First-principles data

Formula, Symmetry, System, Method, Specific surface energy [J/m2]
Sr2Ca(BO3)2, No. 12, "(20-1) slab, O-terminated, with B beneath", r²SCAN, 0.8
ZrNbO4, No. 109, "(110) slab, terminated by 2 O, with ZrNb beneath", r²SCAN, 1.1
beta-NH4LiSO4, No. 33, "(110) slab, O-terminated, with 2 H beneath", r²SCAN, 0.3
LaIr2GaSi, No. 129, "(100) slab, LaIr2GaSi-terminated, with LaIr2GaSi beneath", r²SCAN, 1.5